Simulation summary

Within DFT-r2SCAN, Ca3Pd2 [R-3, rhombohedral] is found to have a Ca c-axis RMS displacement at 298 K of 0.116 angstrom, a root-mean-square displacement of calcium perpendicular to the c axis at 298 K of 0.116 angstrom, a Pd c-axis RMS displacement at 298 K of 0.121 angstrom and a root-mean-square displacement of palladium perpendicular to the c axis at 298 K of 0.128 angstrom.
Within DFT-r2SCAN, Ba2Si3O8 [P21, monoclinic] is found to have a u_rms(Ba) along a at 298 K of 0.095 angstrom, a b-axis RMS displacement of Ba at 298 K of 0.097 angstrom, a Ba c-axis RMS displacement at 298 K of 0.089 angstrom, a u_rms(Si) along a at 298 K of 0.085 angstrom, a b-axis RMS displacement of Si at 298 K of 0.077 angstrom and a Si c-axis RMS displacement at 298 K of 0.079 angstrom.